DFT results

Compound & Space group & System & Theory & Result & measured \\
\hline
(001)-oriented scheelite YLiF$_{4}$ surface & - & 13.3 Å film & HSE06 & calculated minimum direct band gap 9.089 eV & bulk YLiF4 (I41/a): optical gap 10.7 eV (single crystal, reflection spectra) \\
(100)-oriented orthorhombic ordered Mg$_{0.5}$Cd$_{0.5}$S surface & Pna2$_{1}$, no. 33 & 3.5 Å film & HSEsol & calculated minimum direct band gap 3.802 eV & - \\
Cs2PdH2 & Pnnm & (001) surface, 16.3 Å film & r2SCAN & calculated minimum direct band gap 2.031 eV & - \\
In2SnO5 & Cmcm & (001) surface, 5.2 Å film & PBEsol & calculated minimum direct band gap 0.823 eV & - \\
(001)-oriented orthorhombic ZnBaCl$_{4}$ surface & Pbcn, no. 60 & 6.8 Å film & HSE12 & calculated minimum direct band gap 6.651 eV & - \\
(10$\bar{1}$1)-oriented rhombohedral SnLiAs surface & R$\bar{3}$m, no. 166 & 14.4 Å film & PBEsol & calculated minimum direct band gap 0.532 eV & - \\
monoclinic SiSSe & P2$_{1}$/c, no. 14 & sheet, 2 layers & mTASK & calculated minimum direct band gap 4.567 eV & - \\
MoSSe & Pmmn & sheet, 2 layers & LDA & calculated minimum direct band gap 1.522 eV & - \\
(11$\bar{2}$0)-oriented rhombohedral ordered Sc$_{0.4}$In$_{0.6}$N surface & R3m, no. 160 & 5.2 Å film & HISS & calculated minimum direct band gap 2.072 eV & - \\
(110)-oriented monoclinic Ag$_{3}$KTe$_{2}$ surface & C2/m, no. 12 & 8.6 Å film & HSE06 & calculated minimum direct band gap 1.598 eV & - \\
rhombohedral CuCs$_{5}$As$_{2}$ & R$\bar{3}$m, no. 166 & - & HSE12s & calculated minimum direct band gap 1.837 eV; direction-averaged hole mass m$_{h}$ (harmonic mean) 0.874 m_e & - \\
Cd5SSe4 & I-4m2 & - & HISS & calculated minimum direct band gap 1.957 eV & - \\